BaTiWO6 in P312 by r2SCAN+rVV10 (remark: doubtful) => CBM effective mass 2.32 mₑ
Mg2CdZnSe4 in R3m, on the lattice of Mg2CdZnS4 by PBEsol => calculated direct band gap 1.573 eV